When Ni3Te2Se4 in C2/m is calculated with r2SCAN, the distance between the nearest nickel and selenium atoms is 2.42 Å and the distance between the nearest nickel and tellurium atoms is 2.56 Å.